BaY2NiO5 (Immm) by r2SCAN+U => bulk modulus K 144 GPa
Cd$_2$SrP$_2$ (P$\bar{3}$m1, no. 164) by r²SCAN => bulk modulus K 59 GPa
LaAsP$_4$ (P2$_1$/m, no. 11) by r2SCAN+rVV10 => bulk modulus K 60 GPa
Dy3Co6Sn5 (Immm) by r²SCAN => bulk modulus K 102 GPa
Fe$_4$Mn (Fmmm, no. 69) by r²SCAN => bulk modulus K 110 GPa
nickel ferrite (P4$_1$22, no. 91) by r2SCAN+U => bulk modulus K 198 GPa; vs expt.: NiFe2O4 (spinel, Fd-3m): bulk modulus 182 GPa
rock-salt sodium bromide (Fm$\bar{3}$m, no. 225) by r²SCAN => bulk modulus K 22 GPa; vs expt.: bulk modulus 20.4 GPa (shock wave)
barium disulfide (C2/c, no. 15) by r2SCAN+rVV10 => bulk modulus K 40 GPa
Sc6FeAs2 (P-62m) by GGA-PBEsol => bulk modulus K 90 GPa
Si3P4 (I-42m) by r²SCAN => bulk modulus K 71 GPa
CsPOS$_2$ (Pnna, no. 52) by r2SCAN+rVV10 => bulk modulus K 19 GPa
AlYCO (P6$_3$mc, no. 186) by r²SCAN => bulk modulus K 163 GPa
Li2AgSb (F-43m) by r2SCAN+rVV10 => bulk modulus K 53 GPa
Ca$_3$C$_3$Br$_2$ (Cmcm, no. 63) by r²SCAN => bulk modulus K 58 GPa
orthorhombic beryllium silicon nitride (Pna2$_1$, no. 33) by r2SCAN+rVV10 => bulk modulus K 238 GPa
Sc$_2$Se$_2$S (C2/m, no. 12) by r²SCAN => bulk modulus K 55 GPa
FeIrO4 (I41md) by r²SCAN => bulk modulus K 223 GPa
UMg3Ni8 (R3m), no spin by r²SCAN => bulk modulus K 151 GPa
VAgTeO$_5$ (P2$_1$/c, no. 14) by r2SCAN+U => bulk modulus K 46 GPa
YTe$_2$ (Immm, no. 71) by r2SCAN+rVV10 => bulk modulus K 52 GPa
MnBaGeS$_4$ (Fdd2, no. 43) by r2SCAN+rVV10 => bulk modulus K 39 GPa
TiVH4 (R-3m) by r²SCAN => bulk modulus K 130 GPa
FeNi4 (P4/mmm) by r²SCAN => bulk modulus K 212 GPa
K$_3$AsSe$_3$ (P2$_1$3, no. 198) by r2SCAN+rVV10 => bulk modulus K 17 GPa
orthorhombic nickel germanide by r²SCAN => bulk modulus K 149 GPa
GaCo$_3$Nb$_2$ (P6$_3$/mmc, no. 194) by r²SCAN => bulk modulus K 188 GPa
double perovskite Ca$_2$NaIO$_6$ by r2SCAN+rVV10 => bulk modulus K 94 GPa
Ga$_2$Ni$_6$Y$_3$ (Im$\bar{3}$m, no. 229) by r²SCAN => bulk modulus K 112 GPa
Au$_3$K$_2$RbSb$_2$ (R$\bar{3}$m, no. 166) by r2SCAN+rVV10 => bulk modulus K 25 GPa
Ba2MgFe2B2P4O18 (P1) by r2SCAN+U => bulk modulus K 96 GPa
titanium monoselenide (Pnma, no. 62) by r2SCAN+rVV10 => bulk modulus K 112 GPa
FeTcTi$_2$ (Fm$\bar{3}$m, no. 225) by r²SCAN => bulk modulus K 170 GPa